First-principles data

| compound | case | method | remark | E_sol (ref. bulk Sn) [eV] | incorporation energy relative to an isolated Sn atom [eV] |
|---|---|---|---|---|---|
| amorphous La₂O₃ with one added Sn atom | charge +2, Fermi level at the gap centre, ⟨lowest-energy site⟩ averaged over the simulation cells | r2SCAN+rVV10 on r2SCAN geometries | not checked against measurements; a learned potential made the glass; the glass settled further in some cells | -1.01 | -4.40 |